HSE06 hybrid DFT run on 4H-SiC (P63mc), Al on Si's site next to Sc on Si's site, 4H polytype, charge -1, spin 1/2, on the hexagonal site of Si and the quasi-cubic site of Si, about Cs symmetry, nucleus: C with 4 Si at 1.87 to 1.91 Å, 2.81 Å from the atom with the most spin, mean of 2 alike finished: isotropic HFCC for ¹³C = 17.5 MHz, dipolar part of the ¹³C hyperfine interaction, (A∥ − A_iso)/2 = 6.33 MHz, spin-up minus spin-down electron count in the atom's Voronoi cell = 0.057 electrons, s-projected spin magnetization within the atom's PAW sphere = 0.004 electrons, site-projected net spin of p character (PAW sphere) = 0.033 electrons
r2SCAN+rVV10 run on low-cristobalite SiO2(101) carrying 4.9 single (Q³) SiOH groups per 100 Å², reaction O-W(NtBu)2(NMe2)* + H → O-W(NtBu)2* + HNMe2 (ligand's removal by a hydrogen atom; following O-H* + W(NtBu)2(NMe2)2 → O-W(NtBu)2(NMe2)* + HNMe2; the grafted W is bonded to one O of the surface), 1.63 nm² cell (remark: not checked against measurements; the surface has already gained unpaired spins) finished: E(pre-reaction complex) − E(surface) − E(gas-phase reactant) = -0.97 eV
r2SCAN+rVV10 run on Mn_6 cluster adsorbed on Ta(110), lowest flat-lying form (remark: its magnetic state differs between methods) finished: shortest Mn-Mn bond length in the cluster = 2.84 Å, minimum distance to surface Ta atoms = 2.60 Å, qB(cluster) = -0.38 e, μ_spin(cluster), Hirshfeld = 24.9 μ_B, adhesion energy of the cluster to the support, without cluster relaxation energy (positive = attractive) = 16.14 eV
r2SCAN-D4/SMD//B3LYP-D4 run on aqueous cleavage of the Si-O bond of Si(OH)3-OCH3 (a cluster model of deposited SiO2) by water (helped by H3PO4), 3 further explicit waters, etchant at 1 mol/L, associative path (remark: this method missed its lab check) finished: Gibbs free energy of the reactant complex relative to the separated reactants at 25 °C = 9.9 kJ mol⁻¹, Gibbs free energy difference ΔG at 25 °C of transition state 1 (Si-O formation accompanied by H transfer) with respect to the sum of the isolated reactants = 57.1 kJ mol⁻¹, ΔG of the adduct intermediate with respect to the separate reactants at 25 °C = 56.2 kJ mol⁻¹, free energy of the product complex with respect to the isolated reactants at 25 °C = 8.6 kJ mol⁻¹
HSE06 ΔSCF on r2SCAN+rVV10 geometries run on a-Si3N4 with 4.3 NH2/nm² and 4.3 NH/nm², C atom (in a molecule with no bond to the surface; bonded to N and 2 C) of intact adsorbed aniline, coverage 0.86 per nm² (remark: its lab check passed, but had no case like this; one small patch, and a learned potential made the glass; the surface is metastable, as it has a lower form) finished: binding energy Eb of the carbon 1s level with respect to the vacuum level of the surface without adsorbates (calibrated to one measured line) = 289.99 eV
r2SCAN meta-GGA run on amorphous GaZnO_x (Ga/Zn = 2/1), O atom (bonded to 2 Ga and 1 Zn; 3.27 Å from the defect) at interstitial H (charge -1; as H on metal; nearest metals Zn at 1.6 Å, Zn at 1.7 Å, Zn at 2.8 Å, Ga at 3.0 Å and Zn at 3.1 Å) (remark: not checked against measurements; a learned potential made the glass; usually not the lowest form at this charge; without the cell's charged background, about 0.2 eV higher per unit of positive charge; with the core hole its sign may differ) finished: O 1s BE shift (initial state only) vs. mean O BE of the defect-free film = 0.14 eV, ΔEB(O 1s, initial state) with respect to the same site in the defect-free cell = 0.04 eV
rev-vdW-DF2 run on CH3CH2OH(ads) → CH3CHOH(ads) + H(ads) on acetylacetonate-covered Mo(110) (2.3 ligands/nm²), 1.75 nm² cell, acac: acetylacetonate (remark: this method missed its lab check on clean surfaces' barriers; the layer has a lower arrangement that the search missed; any barrier to entering the layer is left out) finished: apparent activation barrier, referenced to the gas-phase reactant = 0.14 eV
rev-vdW-DF2 run on the reaction Al(CH3CH(CH2)CH3)Br2* → Al(CH3CH(CH2)CH3)Br* + Br* on Al-terminated D023-ZrAl3(110) (remark: this method puts whole depositions too far uphill) finished: reaction energy E_rxn, non-interacting separate adsorbates = -0.10 eV
HSE06 on r2SCAN geometries run on Si (Fd-3m, #227), Ge on an interstitial site at the Shockley partial with a 90° angle between Burgers vector and dislocation line, Burgers vector 1/6⟨112⟩, line along ⟨110⟩, glide plane (111), core structure: glide set, with the double-period reconstruction, one defect per 15.4 Å of line (remark: not checked against measurements) finished: ground-state charge of the core-segregated defect with EF at the middle of the band gap = 0.00 e, equilibrium charge state q in the bulk for EF = E_VBM + Eg/2 = 2 e, (+1/0) transition level above the bulk valence band maximum for the defect at the dislocation core = 0.54 eV, (0/-1) transition level above the bulk valence band maximum for the defect at the dislocation core = 0.79 eV, Fermi level above the bulk VBM at which the defect in the bulk changes between charge states +2 and 0 = 0.63 eV
r2SCAN meta-GGA run on Al3V (I4/mmm, #139), D022 structure, in shear on (001) along [010], other stresses relaxed (remark: past the first instability in r2SCAN) finished: lowest phonon frequency at 24.5% shear strain (small-supercell wavevectors, translational modes excluded, negative if imaginary) = -2.41 THz
RPBE on rescaled r2SCAN geometries run on Ti5Si3 (P63/mcm), interstitial Ar, most stable site, Ar next to 6 Ti, Ar taken from Ar gas (remark: not checked against measurements) finished: solution energy E_sol excluding zero-point energy = 5.38 eV, energy of dissolution (r2SCAN ZPVE included) = 5.42 eV
HISS run on tetragonal SrTiO3 (I4/mcm), Rh on Ti's site, net spin 1 μB at charge 0 and 0 μB at charge -1 (remark: depends on the cell's size; may include a distortion of the host itself; from an extrapolated curve; such barriers missed their lab check, and real ones can be far lower) finished: classical thermal barrier for hole capture from the 1D configuration-coordinate model, starting charge state -1 = 0.12 eV